Simulation summary

We ran r2SCAN+D3(BJ)-ATM on a Sb-for-Zn substitution (site 1 of 8) in Zn2STe (space group P3m1) (site fraction 1/24) and found that its net spin moment of the cell is 1 μB and its largest spin moment on one atom is 0.334 μB.
When neutral antisite Li on the Hf sublattice in Cs2Li2HfSe4 (space group C222) (36 atoms per supercell) is calculated with DFT-PBEsol, the net spin moment of the cell is 3 μB and the largest spin moment on one atom is 0.399 μB.
When the neutral W vacancy (site 2 of 2) in WIr2Co (space group Amm2) (32 atoms per supercell) is calculated with DFT-r2SCAN (remark: doubtful), the net spin moment of the cell is 10.45 μB.
When a Sn-for-Mo substitution (site 1 of 2) in β′-molybdenum(VI) oxide (space group P21/c) (site fraction 1/8) is calculated with DFT-HSE06 (remark: doubtful), the net spin moment of the cell is 0.500 μB and the largest spin moment on one atom is 0.082 μB.
When a neutral Co vacancy in shandite Co3Sn2Se2 (space group R-3m) (28-atom cell) is calculated with r2SCAN+rVV10 (remark: doubtful), the net spin moment of the cell is 13.33 μB.
When an O-for-F substitution (6-fold site) in Rb3NiF7 (space group P4/mbm) (site fraction 1/28) is calculated with DFT-r2SCAN, the net spin moment of the cell is 1 μB.
When a Mn-for-Fe substitution in TaRuFeAl (space group F-43m) (site fraction 1/8) is calculated with r2SCAN+rVV10 (remark: doubtful: the moment doesn't fit the electron count, so bands are partly filled on this k-mesh), the net spin moment of the cell is 0.778 μB and the largest spin moment on one atom is 0.734 μB.
When a Hg-for-Au substitution in CsAuZnTe2 (space group Cmme) (x_Hg = 12.5%) is calculated with r2SCAN+D4, the net spin moment of the cell is 1 μB and the largest spin moment on one atom is 0.186 μB.
We ran DFT-PBEsol on a Cd-for-Tl substitution (next to 2 At and 4 Br) in Tl4Br3At (space group Cmmm) (site fraction 1/16) (remark: doubtful: the moment doesn't fit the electron count, so bands are partly filled on this k-mesh) and found that its net spin moment of the cell is 0.570 μB and its largest spin moment on one atom is 0.207 μB.
When an Ir-for-Co substitution in CoPt7 (space group Fm-3m) (site fraction 1/4) is calculated with DFT-PBEsol (remark: doubtful), the net spin moment of the cell is 11.14 μB.
We ran DFT-PBEsol on Co5B2P (space group Fmmm) (remark: doubtful: it relaxed to a cell whose proportions differ from the given one's by over 8%) and found that its net spin moment of the cell is 7.173 μB and its largest spin moment on one atom is 0.510 μB.
We ran SCAN+rVV10 on a Mo-for-Bi substitution in BaLaNiBiO6 (space group Cm) (site fraction 1/4) and found that its net spin moment of the cell is 7.074 μB and its largest spin moment on one atom is 1.613 μB.
When neutral antisite Br on the S sublattice in Cs2NbSBr5 (space group I4mm) (36 atoms per supercell) is calculated with r2SCAN+D3(BJ)-ATM, the net spin moment of the cell is 1 μB and the largest spin moment on one atom is 0.743 μB.
We ran LAK on Co substituting for Ni in Mg5Ni (space group P-62m) (1 in 6) (remark: doubtful) and found that its net spin moment of the cell is 2.014 μB.
When a Rh-for-Te substitution in InSiTe3 (space group P-31m) (site fraction 1/18) is calculated with rVV10, the net spin moment of the cell is 0.920 μB and the largest spin moment on one atom is 0.361 μB.
When a neutral P vacancy in B3N2P (space group C222) (72-atom cell) is calculated with DFT-PBEsol, the net spin moment of the cell is 1 μB and the largest spin moment on one atom is 0.102 μB.